Relaxed structures from a DFT study of these cases:
- P on Si's site with added H near the interface of HfSiO4 on Si(001)
- P on Si's site near the interface of HfSiO4 on Si(001)

They can include metastable forms and reference structures, such as a clean host or a free molecule. Learned potentials proposed many of the starting structures, and made any amorphous part.

A periodic cell (H5Hf19O88PSi122, charge +2), relaxed in r2SCAN:
235
Lattice="10.8885 0 0 0 10.8885 0 -1.2979 0.0441 32.6726" pbc="T T T"
O 9.25 1.444 0.145
O 1.21 3.947 0.062
O 3.605 6.83 0.081
Si 0.26 5.238 0.441
Si 4.838 5.786 0.427
Si 5.639 10.261 0.439
Si 8.109 2.519 0.624
Si 7.443 8.665 0.609
Si 10.357 0.364 0.682
Si 2.288 2.895 0.733
Si 2.559 7.94 0.718
Si 9.338 4.199 1.719
Si 6.489 1.253 1.757
Si 6.461 6.891 1.783
Si 3.855 9.544 1.845
Si 3.853 4.163 1.89
Si 9.197 9.582 1.869
Si 1.05 1.429 2.036
Si 1.112 6.737 2.051
Si 5.198 2.7 3.135
Si 7.898 5.506 3.071
Si 2.479 0.011 3.212
Si 10.565 8.184 3.205
Si 7.865 0.039 3.265
Si 10.587 2.863 3.275
Si 5.134 8.166 3.271
Si 2.513 5.437 3.371
Si 6.57 4.105 4.477
Si 1.093 9.536 4.543
Si 3.814 1.401 4.559
Si 9.233 1.439 4.583
Si 9.197 6.83 4.55
Si 6.511 9.548 4.608
Si 1.086 4.114 4.674
Si 3.826 6.84 4.68
Si 5.153 0.042 5.94
Si 10.632 0.045 5.885
Si 7.885 2.789 5.929
Si 5.224 5.445 5.922
Si 10.579 5.502 5.945
Si 2.449 2.718 5.966
Si 2.421 8.205 5.967
Si 7.872 8.181 5.95
Si 9.284 9.56 7.246
Si 1.078 1.363 7.32
Si 6.527 1.416 7.275
Si 3.824 4.112 7.275
Si 9.243 4.127 7.316
Si 1.051 6.847 7.31
Si 6.532 6.813 7.33
Si 3.793 9.571 7.31
Si 7.933 0.051 8.577
Si 5.184 2.778 8.645
Si 2.439 5.472 8.62
Si -0.279 2.751 8.662
Si 7.889 5.469 8.7
Si -0.295 8.207 8.667
Si 5.145 8.196 8.664
Si 2.43 10.892 8.69
Si 6.605 9.56 9.94
Si 3.783 1.441 9.982
Si 9.23 1.386 10.01
Si 1.099 4.12 10.005
Si 3.776 6.817 10.019
Si 9.233 6.854 10.044
Si 6.515 4.115 10.061
Si 1.062 9.538 10.057
Si 5.398 0.258 11.179
Si 7.859 2.719 11.4
Si 2.479 2.794 11.381
Si -0.286 5.468 11.354
Si 5.114 5.474 11.402
Si 2.344 8.072 11.409
Si 7.872 8.221 11.419
Si -0.321 10.899 11.367
H 4.677 9.871 11.888
Si 1.093 1.384 12.616
Si 9.228 4.123 12.676
Si 3.82 4.12 12.822
Si 1.01 6.753 12.838
Si 6.478 6.831 12.751
Si 9.238 9.557 12.789
Si 6.516 1.399 12.877
Si 3.617 9.34 12.917
Si -0.244 2.75 13.941
Si 2.418 0.085 14.056
Si 7.831 5.416 14.074
Si 5.142 2.767 14.248
Si 2.452 5.456 14.198
Si -0.343 8.162 14.164
P 5.149 8.184 14.194
Si 7.845 10.843 14.188
Si 9.292 1.433 15.304
Si 1.044 4.028 15.442
Si 1.125 9.543 15.401
Si 3.68 1.41 15.531
Si 9.086 6.82 15.459
Si 6.598 4.064 15.602
Si 3.84 6.843 15.58
Si 6.507 9.478 15.678
Si -0.157 0.171 16.607
Si -0.5 5.298 16.614
Si 5.618 5.856 16.74
Si 8.355 2.948 16.825
Si 2.708 8.543 16.843
Si 4.88 10.796 16.83
Si 1.992 2.436 16.913
Si 7.32 7.518 16.916
O 0.889 1.247 17.318
O 9.351 4.193 17.25
O 3.843 9.636 17.456
H 9.969 10.303 17.628
O 0.325 6.182 17.679
O 5.374 0.781 18.119
O 8.209 2.008 18.108
H 5.178 5.532 18.118
O 2.041 8.207 18.274
O 2.35 2.957 18.388
O 7.608 7.562 18.512
Hf 0.578 7.163 19.343
O 3.156 0.631 19.612
Si 4.789 0.991 19.621
O -0.308 0.441 19.846
O 9.908 8.564 19.78
Hf 8.84 1.704 19.994
O 9.806 5.882 20.007
O 4.152 7.733 20.041
Hf 3.202 9.434 20.038
Hf 1.524 2.104 20.057
O 5.093 2.448 20.217
O -0.105 3.263 20.168
O 4.352 5.047 20.248
O 7.492 0.384 20.317
O 1.959 6.246 20.322
O 8.326 3.629 20.435
Hf 8.235 7.288 20.405
O 1.263 9.19 20.374
Si -0.236 9.835 20.533
O 5.192 10.537 20.506
Si 9.709 4.386 20.731
Si 3.535 6.375 20.726
Si 4.27 3.626 21.023
O 2.724 3.185 21.118
O 7.602 8.991 21.299
Si 6.62 10.36 21.479
O 7.048 6.224 21.666
O 1.401 0.944 21.909
O 9.334 1.653 22.11
O 3.169 9.767 22.104
O -0.627 9.907 22.091
O 9.947 4.73 22.303
O 3.648 6.602 22.299
O 9.304 7.359 22.343
O 4.93 3.88 22.509
O 5.735 9.239 22.63
O 6.918 0.575 22.677
Si 2.675 0.313 22.768
O 3.85 1.363 22.926
Si 8.032 1.669 23.143
Si 9.673 6.039 23.231
Hf 7.362 8.002 23.232
Hf -0.179 0.385 23.356
O 7.371 3.12 23.384
Hf 6.57 5.028 23.364
Hf 4.159 8.172 23.389
O 5.751 6.961 23.939
O 2.103 7.996 24.043
O 1.854 0.033 24.145
O 8.261 5.926 24.067
Hf 4.573 2.692 24.228
O 0.063 6.191 24.176
O 8.922 0.998 24.366
O 7.843 9.161 24.672
Si 1.358 6.817 24.894
O 5.677 1.311 25.029
O -0.23 10.011 24.974
O 5.628 4.383 25.172
O 2.458 5.661 25.211
O 3.985 9.229 25.191
O 3.007 3.11 25.346
Hf 1.757 9.426 25.765
Hf 8.87 10.325 25.831
Si 2.528 4.392 26.219
O 0.975 7.669 26.218
Si 5.917 1.107 26.595
Si 4.544 9.282 26.717
O 7.454 0.689 26.927
O 1.066 4.292 26.935
O -1.049 1.177 26.955
O 5.669 8.179 27.084
O 5.068 10.745 27.107
Hf 5.717 4.436 27.235
O 5.635 2.508 27.312
O 1.196 10.613 27.253
O 8.977 9.163 27.419
O 3.59 4.616 27.455
O 3.168 9.106 27.538
O 7.631 4.735 27.745
Si 0.212 0.785 27.834
O 1.143 2.025 28.392
Si 5.805 7.662 28.643
Hf 8.408 1.116 28.692
O 5.186 6.157 28.653
Hf 0.603 4.104 28.783
O 9.572 3.222 28.89
Si 8.471 8.899 28.923
Si 8.654 4.617 28.994
O 7.386 7.686 29.03
O 3.551 0.856 29.062
O -0.914 5.627 29.064
O -0.591 0.328 29.201
O 5.26 3.824 29.542
O 7.842 10.281 29.473
Si 2.323 1.707 29.575
O 1.627 5.728 29.641
O 4.906 8.579 29.603
Hf 3.68 5.057 29.699
Hf 3.348 9.791 29.669
O 7.176 2.087 29.803
O -1.081 8.526 29.832
O 2.414 3.318 29.897
O 1.617 8.778 29.932
O 7.732 4.568 30.339
Si 6.554 3.419 30.433
Hf 0.186 7.031 30.386
O 1.59 0.673 30.602
Hf 0.202 10.112 30.739
O 3.99 5.396 31.592
O 3.852 10.279 31.571
O -0.942 6.118 31.721
H 6.573 8.3 31.917
O 6.112 3.215 31.969
O 0.409 8.44 32.066
O -1.03 10.806 32.052
H 1.696 2.226 32.323

A periodic cell (H5Hf19O88PSi122, charge +2), relaxed in r2SCAN:
235
Lattice="10.8885 0 0 0 10.8885 0 -1.2979 0.0441 32.6726" pbc="T T T"
O 9.244 1.427 0.148
O 1.204 3.932 0.065
O 3.602 6.816 0.087
Si 0.256 5.224 0.442
Si 4.834 5.77 0.429
Si 5.635 10.242 0.439
Si 8.105 2.504 0.625
Si 7.439 8.645 0.612
Si 10.353 0.347 0.684
Si 2.282 2.879 0.737
Si 2.555 7.926 0.72
Si 9.334 4.182 1.721
Si 6.483 1.236 1.756
Si 6.457 6.872 1.788
Si 3.852 9.527 1.849
Si 3.847 4.147 1.893
Si 9.192 9.566 1.871
Si 1.043 1.413 2.041
Si 1.108 6.723 2.052
Si 5.19 2.68 3.135
Si 7.892 5.485 3.074
Si 10.56 8.168 3.206
Si 2.475 10.884 3.213
Si 7.859 0.023 3.265
Si 10.581 2.849 3.281
Si 5.129 8.146 3.275
Si 2.507 5.423 3.374
Si 6.563 4.079 4.478
Si 9.194 6.811 4.549
Si 1.09 9.519 4.542
Si 3.804 1.386 4.564
Si 9.225 1.423 4.586
Si 6.505 9.533 4.609
Si 1.081 4.101 4.679
Si 3.822 6.821 4.688
Si 5.146 0.025 5.941
Si 10.634 0.035 5.882
Si 7.875 2.767 5.939
Si 5.21 5.409 5.923
Si 7.868 8.165 5.945
Si 2.442 2.705 5.973
Si 10.572 5.487 5.95
Si 2.415 8.19 5.971
Si 9.295 9.535 7.235
Si 1.068 1.355 7.326
Si 6.509 1.393 7.288
Si 3.821 4.08 7.297
Si 9.233 4.11 7.32
Si 1.049 6.829 7.314
Si 6.535 6.779 7.312
Si 3.776 9.571 7.313
Si 7.949 0.036 8.564
Si 2.428 5.45 8.628
Si 5.1 8.131 8.63
Si -0.298 2.737 8.674
Si 5.178 2.747 8.681
Si 7.884 5.451 8.707
Si -0.288 8.195 8.672
Si 2.415 10.892 8.705
Si 6.738 9.335 9.789
Si 3.748 1.444 10.016
Si 9.211 1.373 10.032
Si 1.074 4.118 10.017
Si 3.748 6.799 10.036
Si 9.252 6.824 10.039
Si 6.504 4.11 10.074
Si 1.058 9.533 10.065
H 6.056 10.47 10.691
Si 7.837 2.716 11.417
Si 2.444 2.806 11.4
Si -0.273 5.478 11.378
Si 5.104 5.472 11.412
Si 2.394 8.136 11.427
Si 7.908 8.165 11.445
Si -0.321 10.902 11.378
Si 4.967 0.253 11.617
Si 1.084 1.381 12.648
Si 9.219 4.127 12.683
Si 3.801 4.13 12.837
Si 1.031 6.804 12.832
Si 6.465 6.828 12.768
Si 3.775 9.507 12.771
Si 9.225 9.579 12.797
Si 6.487 1.448 12.924
Si -0.252 2.764 13.954
Si 2.409 0.045 14.055
Si 7.818 5.414 14.088
P 5.158 8.244 14.15
Si 2.443 5.488 14.198
Si -0.354 8.178 14.171
Si 7.825 10.868 14.198
Si 5.116 2.801 14.298
Si 9.275 1.456 15.313
Si 1.04 4.051 15.446
Si 1.098 9.562 15.424
Si 3.643 1.408 15.529
Si 9.073 6.832 15.458
Si 3.843 6.901 15.537
Si 6.576 4.096 15.639
Si 6.499 9.496 15.676
Si -0.181 0.195 16.623
Si -0.511 5.313 16.616
Si 5.595 5.912 16.733
Si 8.338 2.968 16.839
Si 2.699 8.56 16.84
Si 4.865 10.812 16.829
Si 1.978 2.448 16.918
Si 7.315 7.545 16.917
O 0.86 1.276 17.336
O 9.344 4.208 17.258
O 3.831 9.652 17.466
H 9.934 10.335 17.642
O 0.313 6.2 17.679
O 5.369 0.793 18.117
O 8.201 2.023 18.118
H 5.123 5.609 18.106
O 2.058 8.194 18.277
O 2.35 2.968 18.392
O 7.61 7.577 18.512
Hf 0.579 7.171 19.346
O 3.153 0.639 19.615
Si 4.786 0.997 19.62
O 9.908 8.569 19.784
O -0.311 0.448 19.852
Hf 8.838 1.711 19.999
O 9.806 5.888 20.01
Hf 3.205 9.435 20.024
Hf 1.521 2.108 20.054
O 4.153 7.736 20.059
O 5.092 2.452 20.22
O -0.109 3.268 20.17
O 7.492 0.388 20.319
O 4.349 5.05 20.25
O 1.955 6.25 20.328
O 8.324 3.636 20.444
Hf 8.235 7.293 20.404
O 1.263 9.2 20.361
Si -0.236 9.841 20.533
O 5.191 10.54 20.501
Si 9.708 4.392 20.734
Si 3.53 6.375 20.734
Si 4.266 3.628 21.023
O 2.721 3.186 21.12
O 7.601 8.995 21.3
Si 6.618 10.363 21.478
O 7.046 6.228 21.667
O 1.398 0.949 21.911
O 9.331 1.656 22.116
O 3.165 9.767 22.097
O -0.622 9.907 22.093
O 9.948 4.735 22.307
O 3.642 6.594 22.309
O 9.301 7.363 22.346
O 4.928 3.882 22.509
O 5.731 9.242 22.628
O 6.915 0.576 22.678
Si 2.672 0.312 22.764
O 3.849 1.36 22.927
Si 8.028 1.67 23.148
Si 9.67 6.043 23.234
Hf 7.357 8.005 23.23
Hf -0.18 0.388 23.357
O 7.365 3.121 23.388
Hf 6.566 5.031 23.362
Hf 4.153 8.174 23.383
O 5.747 6.963 23.936
O 2.099 7.995 24.044
O 8.257 5.927 24.068
O 1.854 10.919 24.143
Hf 4.574 2.69 24.225
O 0.058 6.192 24.183
O 8.919 0.997 24.369
O 7.839 9.16 24.674
Si 1.355 6.816 24.897
O 5.677 1.31 25.03
O -0.23 10.012 24.976
O 5.626 4.384 25.174
O 2.454 5.659 25.216
O 3.983 9.225 25.191
O 3.008 3.108 25.345
Hf 1.754 9.425 25.763
Hf 8.868 10.322 25.83
Si 2.526 4.388 26.22
O 0.974 7.669 26.221
Si 5.915 1.104 26.595
Si 4.543 9.277 26.716
O 7.451 0.685 26.929
O 1.064 4.283 26.937
O -1.05 1.172 26.959
O 5.667 8.173 27.085
O 5.066 10.741 27.106
Hf 5.715 4.431 27.233
O 5.633 2.504 27.314
O 1.196 10.607 27.257
O 8.976 9.161 27.42
O 3.587 4.61 27.457
O 3.168 9.101 27.54
O 7.628 4.728 27.748
Si 0.21 0.778 27.837
O 1.141 2.017 28.397
Si 5.803 7.655 28.643
Hf 8.406 1.108 28.694
O 5.185 6.149 28.654
Hf 0.601 4.095 28.784
O 9.57 3.214 28.894
Si 8.469 8.893 28.923
Si 8.65 4.609 28.997
O 7.384 7.679 29.03
O 3.55 0.847 29.067
O -0.917 5.619 29.066
O -0.593 0.319 29.205
O 5.257 3.816 29.547
O 7.84 10.274 29.477
Si 2.321 1.698 29.578
O 1.624 5.719 29.644
O 4.904 8.571 29.606
Hf 3.678 5.048 29.698
Hf 3.345 9.78 29.665
O 7.175 2.079 29.806
O -1.084 8.518 29.833
O 2.412 3.31 29.901
O 1.613 8.767 29.931
O 7.729 4.56 30.342
Si 6.551 3.411 30.436
Hf 0.181 7.02 30.386
O 1.587 0.664 30.606
Hf 0.2 10.102 30.739
O 3.987 5.384 31.595
O 3.846 10.264 31.573
O -0.945 6.105 31.724
H 6.57 8.277 31.921
O 6.11 3.204 31.973
O 0.408 8.427 32.067
O -1.031 10.791 32.056
H 1.689 2.209 32.328

A periodic cell (H5Hf19O88PSi122, charge +2), relaxed in r2SCAN:
235
Lattice="10.8885 0 0 0 10.8885 0 -1.2979 0.0441 32.6726" pbc="T T T"
O 1.191 3.956 0.07
O 3.599 6.842 0.086
O 9.241 1.456 0.15
Si 0.249 5.254 0.435
Si 4.829 5.792 0.417
Si 5.623 10.264 0.431
Si 8.099 2.532 0.621
Si 7.433 8.671 0.604
Si 10.347 0.372 0.68
Si 2.272 2.902 0.733
Si 2.547 7.95 0.713
Si 6.475 1.262 1.749
Si 9.325 4.213 1.724
Si 6.45 6.898 1.779
Si 3.839 9.555 1.849
Si 3.84 4.171 1.885
Si 9.182 9.592 1.869
Si 1.034 1.44 2.042
Si 1.1 6.751 2.052
Si 5.185 2.708 3.135
Si 7.882 5.519 3.081
Si 2.459 0.021 3.223
Si 10.551 8.198 3.21
Si 7.846 0.052 3.266
Si 10.569 2.877 3.283
Si 5.12 8.174 3.271
Si 2.498 5.446 3.371
Si 6.561 4.103 4.479
Si 3.807 1.407 4.562
Si 9.22 1.441 4.585
Si 9.194 6.837 4.555
Si 1.077 9.542 4.555
Si 6.507 9.546 4.606
Si 1.082 4.119 4.677
Si 3.821 6.843 4.679
Si 5.139 0.041 5.947
Si 10.608 0.05 5.91
Si 7.868 2.79 5.946
Si 5.214 5.446 5.933
Si 2.444 2.733 5.985
Si 10.571 5.511 5.961
Si 2.414 8.212 5.976
Si 7.868 8.191 5.967
Si 1.078 1.362 7.32
Si 6.515 1.398 7.28
Si 3.829 4.115 7.294
Si 9.242 4.121 7.318
Si 1.059 6.849 7.318
Si 6.537 6.806 7.327
Si 3.793 9.563 7.32
Si 9.272 9.559 7.281
Si 7.884 0.027 8.629
Si 2.423 0.013 8.709
Si -0.282 2.75 8.677
Si 5.165 2.756 8.665
Si 2.451 5.498 8.66
Si 7.889 5.467 8.714
Si -0.278 8.218 8.698
Si 5.15 8.18 8.681
Si 3.814 1.39 10.004
Si 9.217 1.375 10.002
Si 1.111 4.121 10.005
Si 6.517 4.091 10.048
Si 9.253 6.848 10.045
Si 6.543 9.545 9.997
Si 3.78 6.852 10.063
Si 1.125 9.508 10.095
Si 5.211 0.057 11.339
Si 7.864 2.713 11.415
Si 2.477 2.771 11.38
Si 5.12 5.45 11.398
Si -0.233 5.505 11.376
Si 7.867 8.188 11.425
Si -0.331 10.882 11.356
Si 2.536 8.252 11.551
Si 1.064 1.374 12.599
Si 9.266 4.121 12.644
Si 6.498 1.357 12.804
Si 3.827 4.094 12.812
Si 1.109 6.826 12.801
Si 6.517 6.753 12.752
Si 9.239 9.533 12.777
Si 4.034 9.731 12.952
Si -0.255 2.743 13.939
Si 2.341 0.089 14.041
H 4.894 10.559 14.014
Si 7.87 5.357 14.064
P 5.226 8.091 14.148
Si 5.139 2.715 14.232
Si 2.469 5.462 14.188
Si -0.329 8.146 14.161
Si 7.826 10.828 14.168
Si 9.282 1.406 15.274
Si 1.047 4.033 15.401
Si 9.075 6.812 15.43
Si 1.103 9.551 15.398
Si 3.621 1.405 15.504
Si 3.875 6.831 15.55
Si 6.588 4.04 15.57
Si 6.49 9.435 15.629
Si -0.174 0.177 16.621
Si -0.508 5.288 16.598
Si 5.621 5.827 16.742
Si 8.346 2.928 16.805
Si 2.712 8.532 16.815
Si 4.857 10.79 16.797
Si 1.978 2.45 16.914
Si 7.313 7.512 16.911
O 9.357 4.167 17.215
O 0.862 1.271 17.322
O 3.827 9.635 17.457
O 0.314 6.156 17.671
H 9.941 10.336 17.651
O 5.367 0.769 18.091
O 8.207 2.005 18.099
H 5.204 5.449 18.113
O 2.053 8.166 18.246
O 2.333 2.978 18.388
O 7.622 7.543 18.506
Hf 0.582 7.158 19.323
O 3.152 0.635 19.594
Si 4.787 0.987 19.592
O -0.312 0.442 19.842
O 9.912 8.556 19.773
Hf 8.837 1.704 19.983
Hf 1.517 2.1 20.043
O 9.807 5.878 20.003
O 4.15 7.725 20.039
Hf 3.209 9.428 19.995
O 5.09 2.444 20.195
O -0.112 3.258 20.166
O 4.342 5.041 20.238
O 7.49 0.383 20.306
O 1.95 6.244 20.321
O 1.268 9.198 20.33
O 8.322 3.627 20.433
Hf 8.239 7.285 20.394
Si -0.231 9.833 20.516
O 5.189 10.534 20.483
Si 9.706 4.384 20.727
Si 3.527 6.369 20.72
Si 4.265 3.617 21.005
O 2.722 3.173 21.112
O 7.599 8.989 21.288
Si 6.615 10.358 21.462
O 7.045 6.221 21.66
O 1.395 0.941 21.899
O 9.33 1.644 22.104
O 3.162 9.758 22.077
O -0.613 9.894 22.078
O 9.941 4.727 22.301
O 3.641 6.591 22.294
O 9.298 7.357 22.343
O 4.929 3.871 22.491
O 5.728 9.237 22.615
Si 2.669 0.3 22.748
O 6.91 0.571 22.665
O 3.846 1.348 22.919
Si 8.024 1.663 23.133
Si 9.666 6.036 23.228
Hf 7.352 8 23.218
Hf -0.184 0.38 23.339
Hf 6.567 5.025 23.346
O 7.366 3.116 23.373
Hf 4.148 8.171 23.37
O 5.743 6.959 23.925
O 2.093 7.994 24.031
O 8.253 5.919 24.062
O 1.849 10.908 24.127
Hf 4.565 2.688 24.206
O 0.055 6.185 24.177
O 8.913 0.99 24.357
O 7.835 9.153 24.665
Si 1.353 6.815 24.886
O 5.679 1.322 25.019
O -0.235 10.009 24.967
O 5.621 4.382 25.161
O 2.456 5.661 25.204
O 3.974 9.223 25.182
O 3.005 3.108 25.334
Hf 1.745 9.426 25.749
Hf 8.861 10.319 25.816
Si 2.526 4.39 26.206
O 0.974 7.667 26.211
Si 5.912 1.112 26.583
Si 4.535 9.289 26.705
O 7.444 0.678 26.919
O -1.059 1.179 26.947
O 1.063 4.29 26.924
O 5.666 8.194 27.082
O 5.044 10.759 27.09
Hf 5.714 4.438 27.213
O 1.19 10.615 27.244
O 5.648 2.51 27.312
O 3.586 4.61 27.446
O 8.972 9.164 27.413
O 3.164 9.107 27.537
O 7.625 4.746 27.735
Si 0.203 0.786 27.823
O 1.133 2.026 28.386
O 5.178 6.16 28.638
Si 5.796 7.666 28.636
Hf 8.398 1.118 28.679
Hf 0.598 4.107 28.77
O 9.566 3.231 28.878
Si 8.461 8.903 28.915
Si 8.647 4.626 28.982
O 7.376 7.689 29.027
O 3.539 0.854 29.063
O -0.92 5.635 29.056
O -0.601 0.33 29.192
O 5.255 3.827 29.542
O 7.833 10.286 29.467
Si 2.31 1.708 29.57
O 1.621 5.732 29.631
O 4.896 8.577 29.604
Hf 3.676 5.057 29.683
Hf 3.337 9.786 29.653
O 7.178 2.091 29.806
O -1.093 8.531 29.829
O 2.404 3.321 29.889
O 1.601 8.78 29.922
O 7.728 4.576 30.33
Si 6.552 3.426 30.427
Hf 0.179 7.037 30.37
O 1.573 0.682 30.603
Hf 0.189 10.119 30.732
O 3.977 5.404 31.582
O 3.833 10.276 31.566
O -0.947 6.129 31.716
H 6.567 8.306 31.913
O 6.111 3.23 31.966
O 0.402 8.448 32.061
O -1.04 10.812 32.053
H 1.671 2.232 32.318

A periodic cell (H5Hf19O88PSi122, charge +2), relaxed in r2SCAN:
235
Lattice="10.8885 0 0 0 10.8885 0 -1.2979 0.0441 32.6726" pbc="T T T"
O 9.248 1.43 0.139
O 1.213 3.936 0.057
O 3.608 6.82 0.083
Si 0.262 5.226 0.434
Si 4.839 5.773 0.421
Si 5.636 10.244 0.432
Si 8.108 2.506 0.618
Si 7.443 8.647 0.598
Si 10.356 0.35 0.677
Si 2.29 2.88 0.725
Si 2.557 7.928 0.711
Si 9.342 4.182 1.715
Si 6.489 1.235 1.75
Si 6.466 6.873 1.777
Si 3.855 9.527 1.846
Si 3.857 4.145 1.881
Si 9.197 9.564 1.86
Si 1.052 1.414 2.03
Si 1.114 6.724 2.047
Si 5.2 2.681 3.129
Si 7.901 5.487 3.067
Si 10.568 8.171 3.199
Si 2.476 10.883 3.211
Si 7.865 0.019 3.257
Si 10.59 2.847 3.271
Si 5.139 8.146 3.263
Si 2.519 5.423 3.361
Si 6.577 4.079 4.471
Si 9.206 6.811 4.541
Si 1.093 9.518 4.546
Si 3.82 1.379 4.555
Si 9.241 1.412 4.574
Si 6.52 9.524 4.602
Si 1.1 4.093 4.662
Si 3.839 6.814 4.676
Si 5.154 0.012 5.934
Si 10.628 0.026 5.895
Si 7.89 2.757 5.922
Si 5.232 5.413 5.92
Si 10.592 5.484 5.931
Si 7.883 8.16 5.946
Si 2.456 2.698 5.962
Si 2.44 8.191 5.957
Si 1.09 1.343 7.316
Si 6.543 1.372 7.268
Si 3.84 4.074 7.278
Si 9.264 4.093 7.292
Si 1.077 6.818 7.287
Si 6.545 6.787 7.313
Si 3.801 9.55 7.315
Si 9.276 9.541 7.259
Si 5.176 2.705 8.64
Si 2.455 5.449 8.611
Si -0.249 8.203 8.639
Si 7.902 10.892 8.615
Si -0.271 2.727 8.662
Si 7.91 5.44 8.671
Si 5.167 8.165 8.654
Si 2.446 10.89 8.696
Si 9.243 1.343 10.001
Si 3.84 1.359 10.026
Si 6.565 4.032 10.002
Si 1.134 4.085 9.994
Si 3.791 6.804 10
Si 9.312 6.8 9.978
Si 6.555 9.525 9.993
Si 1.103 9.511 10.055
Si 5.12 5.387 11.321
Si -0.225 5.46 11.346
Si 7.959 8.194 11.342
Si 7.877 2.672 11.401
Si 2.51 2.756 11.368
Si 2.446 8.121 11.432
Si -0.297 10.876 11.363
Si 5.225 10.896 11.383
Si 6.791 6.509 12.421
Si 1.102 1.381 12.618
Si 9.29 4.076 12.634
Si 3.777 9.61 12.717
Si 6.492 1.359 12.83
Si 3.838 4.098 12.819
Si 1.064 6.79 12.809
Si 9.251 9.542 12.789
H 5.845 7.636 13.579
Si -0.209 2.748 13.94
Si 2.408 0.074 14.027
Si 7.908 5.339 14.06
Si 5.155 2.737 14.235
Si 2.474 5.481 14.173
Si -0.314 8.163 14.154
Si 7.842 10.86 14.171
P 4.947 8.491 14.375
Si 9.297 1.446 15.287
Si 1.064 4.057 15.434
Si 9.088 6.834 15.423
Si 1.125 9.569 15.396
Si 3.655 1.409 15.512
Si 6.593 4.06 15.579
Si 3.793 6.895 15.606
Si 6.521 9.572 15.752
Si -0.163 0.189 16.602
Si -0.497 5.323 16.599
Si 5.622 5.892 16.681
Si 8.359 2.963 16.812
Si 1.991 2.451 16.912
Si 7.321 7.543 16.889
Si 2.682 8.587 16.872
Si 4.863 10.848 16.866
O 9.364 4.205 17.229
O 0.878 1.271 17.314
O 3.834 9.669 17.491
H 9.958 10.331 17.627
O 0.31 6.223 17.669
O 5.329 0.858 18.143
O 8.21 2.029 18.098
H 5.193 5.561 18.063
O 2.004 8.277 18.305
O 2.341 2.971 18.392
O 7.615 7.555 18.485
Hf 0.549 7.186 19.348
O 3.123 0.656 19.641
Si 4.754 1.025 19.649
O 9.882 8.588 19.781
O -0.323 0.458 19.853
Hf 8.824 1.722 19.989
O 9.786 5.899 20.001
O 4.13 7.76 20.039
Hf 3.165 9.453 20.029
Hf 1.502 2.13 20.06
O -0.132 3.282 20.16
O 4.332 5.072 20.247
O 7.478 0.4 20.311
O 5.065 2.474 20.254
O 1.94 6.265 20.306
O 8.301 3.647 20.43
Hf 8.211 7.303 20.392
O 1.234 9.196 20.417
Si -0.262 9.854 20.544
O 5.171 10.56 20.506
Si 9.684 4.404 20.725
Si 3.512 6.4 20.719
Si 4.237 3.659 21.036
O 2.69 3.222 21.126
O 7.574 9.003 21.283
Si 6.601 10.377 21.471
O 7.028 6.239 21.659
O 1.378 0.968 21.917
O 9.313 1.68 22.111
O 3.153 9.79 22.106
O -0.668 9.934 22.099
O 9.924 4.748 22.297
O 3.617 6.625 22.293
O 9.283 7.376 22.332
O 4.896 3.918 22.521
O 5.718 9.258 22.627
O 6.901 0.588 22.671
Si 2.655 0.334 22.77
O 3.829 1.387 22.926
Si 8.009 1.686 23.141
Si 9.653 6.058 23.223
Hf 7.341 8.02 23.221
Hf -0.199 0.41 23.358
O 7.334 3.132 23.382
Hf 6.548 5.05 23.36
Hf 4.135 8.195 23.378
O 5.73 6.977 23.927
O 2.083 8.011 24.041
O 1.837 0.05 24.148
O 8.242 5.945 24.061
Hf 4.567 2.706 24.228
O 0.043 6.208 24.169
O 8.899 1.017 24.366
O 7.827 9.172 24.666
Si 1.338 6.83 24.89
O 5.664 1.315 25.027
O -0.246 10.03 24.974
O 5.618 4.401 25.176
O 2.437 5.673 25.21
O 3.969 9.24 25.187
O 3 3.123 25.344
Hf 1.74 9.438 25.76
Hf 8.851 10.337 25.825
Si 2.515 4.404 26.216
O 0.955 7.681 26.214
Si 5.902 1.113 26.593
Si 4.532 9.286 26.711
O 7.44 0.701 26.928
O 1.054 4.294 26.934
O -1.06 1.183 26.955
O 5.655 8.179 27.077
O 5.06 10.745 27.105
Hf 5.706 4.442 27.231
O 5.613 2.514 27.308
O 1.185 10.614 27.259
O 8.964 9.176 27.415
O 3.576 4.627 27.453
O 3.157 9.109 27.536
O 7.622 4.733 27.743
Si 0.199 0.788 27.833
O 1.134 2.026 28.39
Si 5.795 7.664 28.636
Hf 8.397 1.117 28.691
O 5.18 6.158 28.651
Hf 0.594 4.103 28.78
O 9.563 3.222 28.892
Si 8.461 8.904 28.918
Si 8.643 4.617 28.992
O 7.377 7.689 29.021
O 3.547 0.857 29.057
O -0.925 5.627 29.06
O -0.602 0.331 29.202
O 5.249 3.824 29.543
O 7.832 10.283 29.476
Si 2.317 1.706 29.568
O 1.617 5.726 29.64
O 4.898 8.582 29.598
Hf 3.671 5.057 29.691
Hf 3.338 9.791 29.658
O 7.166 2.089 29.801
O -1.091 8.526 29.825
O 2.406 3.317 29.894
O 1.608 8.772 29.923
O 7.721 4.57 30.338
Si 6.544 3.421 30.432
Hf 0.175 7.027 30.377
O 1.587 0.666 30.593
Hf 0.197 10.106 30.728
O 3.989 5.391 31.585
O 3.843 10.27 31.567
O -0.945 6.108 31.717
H 6.573 8.282 31.905
O 6.109 3.211 31.97
O -1.029 10.793 32.05
O 0.409 8.43 32.06
H 1.693 2.211 32.312
